DFT results

At the rev-vdW-DF2 level, the band of the Si-H stretch of SiH3 bonded to Si (one mode per cell) at the reacting site after the step SiH3Cl(g) → SiH3* + Cl* (at two bonded surface atoms (bare Si and bare Si)) on Si(110) with adsorbed H covering the rest of the surface (cell area 1.3 nm²) (remark: not checked against measurements; the product may have lower forms) shows an IR intensity per cell from the dynamic dipole normal to the surface of 0.0 km/mol.
According to PBEsol, the band of the twist of NH2 bonded to Hf and N (mixed with the rock of NH2 bonded to Hf and N; bend of NH bonded to Hf and N; one mode per cell) at the reacting site after the step O-HfCl3* + N2H4 → O-HfCl2(NHNH2)* + HCl (earlier: HfCl4 binds at O-H and loses Cl as HCl) on α-cristobalite SiO$_{2}$(101) surface with 4.9 single silanol groups per nm² (cell area 1.6 nm²) (remark: not checked against measurements; the product may have lower forms; rough, from few k-points) has an infrared intensity per cell, sum of the two in-plane polarizations of 16 km/mol.